We ran PBEsol ΔSCF on r²SCAN+rVV10 geometries on a surface Ni atom (bonded to 6 Al and 4 Ni, and to Si of the adsorbate; 0.1 Å below the adsorbate-free surface's top heavy atom) beside reacted SiH(NMe2)3 (split into C6H18N3Si (on Al and Ni) and H (on Ni)) on bare NiAl(110) (coverage 1.08 per nm²) (remark: its lab check passed, but had no case like this; other products may be lower) and found that its Ni 2p3/2 XPS peak position on a Fermi-referenced binding-energy scale calibrated with one measured line is 853.31 eV and its binding energy offset of the nickel 2p3/2 photoemission peak from the substrate's own peak is 0.44 eV.
We ran PBEsol ΔSCF on r²SCAN+rVV10 geometries on a surface Ni atom (bonded to 4 Si, and to Se of the adsorbate; 0.1 Å above the adsorbate-free surface's top heavy atom) beside reacted H2Se (split into Se (on Ni and Si) and 2 × H (on Si)) on bare, unpassivated NiSi(010) (space group No. 62, Pnma setting, b shortest) (surface coverage 0.89 nm⁻²) (remark: its lab check passed, but had no case like this; the thin slab distorts; the surface is metastable, as it has a lower form; its calibration, in a metal, may not carry over; other products may be lower) and found that its Ni 2p3/2 XPS peak position on a Fermi-referenced binding-energy scale calibrated with one measured line is 852.96 eV.